bare (0001) face of ruthenium, reaction Ru(EtCp)2 → C14H17Ru* + H* (by C-H scission; Ru(EtCp)2 = bis(ethylcyclopentadienyl)ruthenium) at a full inhibitor layer of CF3C2H4SH (bound by CF3C2H4SH → C3H4SF3* + ½ H2; 5.7 per nm²), at a gas pressure of 10 Pa, in a 1.57 nm² simulation cell / transition-state theory on optB88-vdW//r2SCAN+rVV10 (remark: not checked against measurements; from a constrained structure, not a true saddle; with estimated vibrations) / Arrhenius activation energy E_a with the adsorbed state as initial state, T = 250 °C 6.86 eV / base-10 logarithm of the unimolecular rate constant from the adsorbed state in s⁻¹ at 250 °C -53.3 / base-10 logarithm of the reactive sticking coefficient, 250 °C -65.4
amorphous HfO₂ surface bearing 6.7 OH groups per nm², reaction [C2H5S2]* + HfCl4 → Cl* + [C2H5S2]HfCl3 at a full inhibitor layer of 1,2-ethanedithiol (bound by ethanedithiol + OH* → C2H5S2* + H2O; 3.3 per nm²), simulation cell cross-section 1.19 nm² / ωB97M-V//r2SCAN+rVV10 (remark: not checked against measurements; one patch of a glass that a learned potential made) / adsorbed-product state energy with respect to the isolated reactants -1.43 eV
bare Mo(110), reaction MoO2Cl2 → MoO2Cl* + Cl* at a full inhibitor layer of pinacolborane (bound by HBpin → BC6H12O2* + ½ H2; 2.6 per nm²), 1.54 nm² cell / optB88-vdW//r2SCAN+rVV10 (remark: not checked against measurements; the top may be a constrained point on the way into the layer) / energy of the transition state with respect to the separated reactants 0.33 eV
bare (100) face of TiN, reaction AlH3(NMe3) → AlH3* + NMe3* (AlH3(NMe3) = trihydrido(trimethylamine)aluminium) at a full inhibitor layer of aniline (bound by aniline → C6H6N* + ½ H2; 4.5 per nm²), at a gas pressure of 10 Pa, in a 1.78 nm² simulation cell / transition-state theory on optB88-vdW//r2SCAN+rVV10 (remark: not checked against measurements; a by-product's leaving isn't counted; a higher saddle may lie on the way; from a constrained structure, not a true saddle; its electronic state is in doubt; other bonds change too; the inhibitors move aside, over an unknown barrier; the product can fall back, so it assumes a further step that takes 1 s; with estimated vibrations) / log10 of the site-normalised net rate (s⁻¹) at 150 °C, parallel reactions not considered -26.8 / log10 of the site-normalised net rate (s⁻¹) at 250 °C, parallel reactions not considered -21.7 / log10 of the site-normalised net rate (s⁻¹) at 350 °C, parallel reactions not considered -19.1